Calculated properties

A Ba antisite on the Ca site in ordered Ba0.5Ca0.5CO3 (space group P321) (at the allowed chemical potentials that minimize its formation energy) was studied in r²SCAN with HSE06 band edges (remark: further charges may be stable), where its formation energy with Fermi level in mid gap equals 0.43 eV.
Within r²SCAN with HSE06 band edges, an As antisite on the vanadium site in Ag2AsO6V (space group P-1) (at the allowed chemical potentials that minimize its formation energy) (remark: further charges may be stable) is found to have a formation energy with Fermi level in mid gap of 0.86 eV.
Ti substituting for Nb in Li8Nb2O9 (space group P-1) (Wyckoff position 2i (0.14, 0.12, 0.86), at the chemical potential limit that most favours the defect) was studied in r²SCAN with HSE06 band edges (remark: further charges may be stable), where its formation energy with Fermi level in mid gap equals -0.07 eV.
Within r²SCAN with HSE06 band edges, a F self-interstitial in AlF6Y (space group Fm-3m) (at the allowed chemical potentials that minimize its formation energy) is found to have a formation energy with Fermi level in mid gap of -0.11 eV.
Within r²SCAN+rVV10 with HSE06 band edges, Mn substituting for Bi in tetradymite-type Bi2SeTe2 (at the allowed chemical potentials that minimize its formation energy) is found to have a formation energy with Fermi level in mid gap of 0.61 eV.
Within r²SCAN+rVV10 with HSE06 band edges, Mn substituting for Ca in As6Ca8Sr (space group R-3) (18f position, fractional coordinates 0.0, 0.34, 0.78, synthesis conditions most favouring the defect) (remark: further charges may be stable) is found to have a formation energy with Fermi level in mid gap of 0.58 eV.
Within r²SCAN+rVV10 with HSE06 band edges, Ba substituting for B in h-BN (at the allowed chemical potentials that minimize its formation energy) is found to have a formation energy with Fermi level in mid gap of 6.06 eV.
Cl on O's site in C6H7BrO3 (space group P212121) (site 4a at 0.18 0.53 0.74, in equilibrium with the phases into which the crystal would decompose) was studied in r²SCAN+rVV10 with HSE06 band edges, where its formation energy with Fermi level in mid gap equals 0.07 eV.
Within r²SCAN with HSE06 band edges, vanadium substituting for Mg in Mg3N4SrTi (space group I41/a) (16f position, fractional coordinates 0.02, 0.41, 0.06, synthesis conditions most favouring the defect) is found to have a formation energy with Fermi level in mid gap of 0.27 eV.
Within r²SCAN with HSE06 band edges, Si substituting for B in calcite-type BInO3 (at the allowed chemical potentials that minimize its formation energy) (remark: further charges may be stable) is found to have a formation energy with Fermi level in mid gap of 1.25 eV.
Cl on O's site in TiO2-II (space group Pbcn) (in the growth that favours it most) was studied in r²SCAN with HSE06 band edges (remark: further charges may be stable), where its formation energy with Fermi level in mid gap equals 0.54 eV.
Within r²SCAN with HSE06 band edges, Y on Ba's site in witherite (BaCO3) (space group Pnma) (in the growth that favours it most) is found to have a formation energy with Fermi level in mid gap of 0.91 eV.